## perovskite BaTiO3 with 1 Bi for Ba and 1 Na for Ba in 8 formula units, lowest arrangement found, stress-free, space group Cm, pseudocubic axes a ≤ b ≤ c, single domain at 0 K and fixed strain
r2SCAN+rVV10 with PBEsol's Born charges and ε∞ results
remark: this method missed its lab check; a very soft mode makes the permittivity uncertain along one axis; functionals give different space groups; the cell is polar, so this may be a frozen ferroelectric's response; its force constants are noisier than usual
orientationally averaged static dielectric constant: 347
static ε$_r$ (E ∥ a): 510
zero-frequency dielectric constant for E ∥ b: 510
static k value in the c direction: 20.3

## HZO [Pc], Hf-site Co, polar orthorhombic, layer-by-layer Hf/Zr ordering on (001), defect charge -2, total spin 3/2, defect point group ≈ C1
DD-PBE0 on HSE06 geometries results
integrated spin density summed over all Co sites: 2.75 electrons
integrated spin density summed over all Hf sites: 0.01 electrons
integrated spin density summed over all O sites: 0.23 electrons
integrated spin density summed over all Zr sites: 0.01 electrons

## beta-silicon nitride, pair made of Si-site Mg and Si-site Hf, total magnetic moment 0 μB for q = 0 and 1 μB for q = -1
HISS results
remark: a lower electronic state was found; such values missed their lab check
lattice relaxation energy in charge state 0, starting from the relaxed structure of charge state -1: 1.98 eV
lattice relaxation energy in charge state -1, starting from the relaxed structure of charge state 0: 3.90 eV

## oxygen atom occupying an interstitial hole at the Σ3 (111)[1$\bar{1}$0] symmetric tilt CSL boundary in CsCl-structure RhAl, one segregated atom for every 0.61 nm² of boundary
GGA-PBEsol results
remark: not checked against measurements
ΔE$_{seg}$ for the preferred segregation site, vs an interstitial site in bulk RhAl (<0 = bound): -1.07 eV

## Q³ α-cristobalite SiO$_2$(101) surface (4.9 SiOH nm⁻²), band of the antisymmetric C-H stretch of CH3 bonded to Si (6 modes per cell) at the reacting site before the step O-SiMe3* + AlMe2(OiPr) → O-AlMe(OiPr)* + SiMe4 (earlier: SiMe3(NMe2) binds at O-H and loses NMe2 as HNMe2), in-plane cell area of 1.6 nm²
r2SCAN+rVV10 results
remark: not checked against measurements
absolute IR intensity A per cell (E-field perpendicular to the surface): 17 km/mol

## the gas-phase ligand exchange TaH3Cp2 + Al(CH3)3 → TaH2(CH3)Cp2 + AlH(CH3)2
transition-state theory with Eckart tunneling on PBE0-D3(BJ)//ωB97X-D3(BJ) results
remark: not checked against measurements
log₁₀[k$_∞$(100 °C)/(cm³ molec⁻¹ s⁻¹)]: -31.2
log₁₀[k$_∞$(200 °C)/(cm³ molec⁻¹ s⁻¹)]: -27.9
log₁₀[k$_∞$(300 °C)/(cm³ molec⁻¹ s⁻¹)]: -25.7
log₁₀[k$_∞$(400 °C)/(cm³ molec⁻¹ s⁻¹)]: -24.2

## zincite (zinc oxide), pair made of Zn-site Li and Zn-site Al, charge 0, Cs symmetry, local vibrational mode: the highest of 10, mainly a stretch of O-Al
r²SCAN results
remark: its lab check passed, but had no case like this
harmonic wavenumber shift Δν for ¹⁸O-for-¹⁶O substitution at one oxygen atom 1.76 Å from the defect's aluminum: -21.6 1/cm

## 3C-SiC:S (F-43m, [S] = 1.5×10²¹ cm⁻³, 3.12% of C sites), periodically repeated neutral dopants, lattice constants fixed at the undoped r2SCAN values, no SOC
r²SCAN results
remark: the same calculation in HSE06 missed its lab check
optical mass for the same number of electrons added to the frozen bands of the undoped host: 0.413 m_0
unscreened plasma energy of the undoped host in the rigid-band approximation at the same electron concentration: 3.18 eV

## In-Ga-O in the amorphous phase (In:Ga at. ratio 3:1), O atom (neighbours Ga at 1.98 Å (which has 4 O), Ga at 2.08 Å (5 O), In at 2.24 Å (5 O), In at 2.29 Å (5 O); 2.19 Å from the defect) at an O vacancy (charge +2; the missing O was bonded to 2 In and 1 Ga; nearest metals In at 2.3 Å, Ga at 2.3 Å, In at 2.4 Å, Ga at 3.2 Å and In at 3.4 Å), 1 eV broadening, energies calibrated against the measured ZnO peak
r2SCAN with half a core hole results
remark: such values missed their lab check; a learned potential made the glass; includes a lasting rearrangement of the glass
O K-edge onset energy (σ = 0.25 Mb): 531.45 eV
center of gravity of the O K-edge absorption from 528 to 548 eV: 538.41 eV
position of the 1st of 2 absorption peaks at the O K edge: 534.0 eV
absorption peak position E$_{peak}$ at the O K edge (peak 2 of 2): 538.8 eV

## one Cu atom adsorbed on the Pt(111) slab with an applied equibiaxial tensile strain of 3%
RPBE results
remark: not checked against measurements
E$_a$ for hopping along the fast-diffusion direction: 0.177 eV

## slab model of the cubic ZrO$_2$ (100) surface (Fm-3m, free-standing, 6 cation layers), after adsorption of 1 H$_2$O per 26 Å² on each of the two surfaces
r2SCAN+rVV10 results
remark: not checked against measurements; the film left that phase as it relaxed, and what it became depends on the search
⟨d$_{bond}$⟩ in cation layer 1 from the surface (both faces averaged): 2.114 Å
⟨d$_{bond}$⟩ in cation layer 2 from the surface (both faces averaged): 2.140 Å
⟨d$_{bond}$⟩ in cation layer 3 from the surface (both faces averaged): 2.146 Å

## monoclinic hafnium oxide [P2$_1$/c], pair made of an O-site vacancy and Hf-site Nb, ground-state structure at each charge state q
r²SCAN results
remark: the supercell may bias an open shell's anisotropy; not checked against measurements
rate of change of formation energy with (001) in-plane biaxial tensile strain at charge 0: 33 meV/%
formation energy change per unit tensile strain under [100] uniaxial stress, defect charge 0: 10 meV/%

## RuF4 on the Al-terminated (100) surface of RuAl precovered with 7.4 C/nm², cell cross-section 1.07 nm^2
rev-vdW-DF2 results
remark: the surface itself rearranges; the layer rearranges into a lower form than its reference; the search may have missed a lower arrangement of the layer
total net Bader charge summed over the adsorbate atoms: -2.99 e
work function shift upon adsorption: 0.63 eV

## aqueous-phase reaction between SiF$_3$(SiH$_2$CH$_3$) and H$_2$O$_2$ forming SiF$_3$(OSiH$_2$CH$_3$) and H$_2$O, 1 M undissociated species in pure water, implicit solvent only
LC-ωPBE-D3(BJ)/SMD//B3LYP-D4 results
remark: checked against only a few measurements
reaction free energy at 25 °C: -534.7 kJ/mol

## amorphous Ga-Zn oxide (Ga:Zn = 5:1), O atom (bonded to 2 Ga and 1 Zn; 3.17 Å from the defect) at interstitial H (charge -1; as a hydroxyl; nearest metals Zn at 2.2 Å, Ga at 2.6 Å, Ga at 2.7 Å, Ga at 2.8 Å and Ga at 2.9 Å)
LAK on r2SCAN geometries results
remark: such values missed their lab check; a learned potential made the glass; metals trap two of the electrons; includes a lasting rearrangement of the glass
¹⁷O quadrupole coupling constant (C_Q): 5.64 MHz

## the reaction CHCHCCHCO* → CHCHCCH* + CO* on Ir(100)
optB88-vdW//rev-vdW-DF2 results
remark: not checked against measurements
surface reaction energy ΔE, each adsorbate in its own cell: -1.00 eV

## a regular Si-Si bond with added F near the interface of SiO2 on Si0.75Ge0.25(001) strained to Si, 1.5 Å into the Si0.75Ge0.25 from interface 1
HSE results
remark: one site in one model; the passivant doesn't stay bonded at the defect; the defect moves or rebonds away from this site; not checked against measurements
energy gained by binding F, relative to interstitial F 8.4 Å into Si$_{0.75}$Ge$_{0.25}$, for E$_F$ at the Si$_{0.75}$Ge$_{0.25}$ valence-band edge: 1.35 eV

## hydroxylated anatase TiO2(001), with 4.7 terminal OH per nm², surface O atom (bonded to H and Ti, and to Al of the adsorbate; donating an H bond to O; level with the adsorbate-free surface's top heavy atom) beside intact adsorbed AlCl3, coverage 0.78 per nm²
r2SCAN ΔSCF on r2SCAN+rVV10 geometries results
remark: its lab check passed, but had no case like this; the real surface's full reconstruction is left out
O 1s binding energy (referenced to the vacuum level of the adsorbate-free surface, calibrated to one measured line): 537.28 eV
oxygen 1s core-electron binding energy shift (ΔCEBE) from the same level in the substrate: 1.63 eV
ΔBE_initial(O 1s) vs. substrate peak: 0.37 eV
final-state (screening) contribution to the O 1s binding energy shift from the substrate line: 1.26 eV

## cubic zinc telluride, Zn-site C, neutral defects, 1 × 10²⁰ cm⁻³, 300 K, RTA
HSE06 (partly with r2SCAN force constants) + T-matrix and Boltzmann transport results
remark: the same calculation in r2SCAN missed its lab check; from a small supercell, whose images affect the defect strongly
frequency below which phonons carry 50% of the heat: 0.92 THz
MFP below which phonons contribute 50% of the lattice thermal conductivity: 180 nm

## tantalum hemicarbide [P$\bar{3}$m1], Ga diffusing interstitially
optB86b-vdW on r2SCAN geometries results
remark: not checked against measurements
migration energy in the (001) plane: 3.61 eV
upper bound on the 3D migration barrier: 3.93 eV
solution energy at the highest saddle point, relative to bulk Ga: 8.18 eV

## diamond cubic Si [Fd-3m], Ga on Si's site next to interstitial Ni, charge 0, spin 1/2, about Cs symmetry, nucleus: Ni with 5 Si at 2.31 to 2.36 Å and 1 Ga at 2.37 Å, part of the defect and with the most spin
DD-PBE0 on HSE06 geometries results
remark: transition-metal guests' couplings missed their lab check; the orbital term is left out, and may be large
axial nickel-61 hyperfine coupling constant b (convention A∥ = a + 2b): 25.0 MHz

## gas-phase ligand exchange Ni(dmap)2 + SiH(CH3)3 → NiH(dmap) + Si(CH3)3(OCH(CH2N(CH3)2)(CH3)), dmap: 1-dimethylamino-2-propoxide
PW6B95-D3(BJ)//ωB97X-D3(BJ) results
remark: not checked against measurements
ΔH$_{rxn}$ at 298 K: 67.9 kJ/mol

## Nb on Hf's site near the interface of amorphous HfO2 on amorphous SiO2, 0.2 Å into the amorphous HfO2 from interface 2, at a site bonded to 7 O
r²SCAN results
remark: one site in one model; the same calculation in HSE06 missed its lab check
defect level (+1/0) above E$_V$ of a-HfO$_2$: 2.48 eV

## isolated C adatom on Al(110)
RPBE results
remark: the same calculation in r2SCAN+rVV10 missed its lab check on barriers
E$_a$ for hopping along the fast-diffusion direction: 0.529 eV
surface migration energy by the hopping mechanism, second easiest direction: 0.625 eV